Calculated properties

DFT (PBEsol) gives Zr2Te(001) in P4/nmm a γ_surf of 0.21 J/m^2.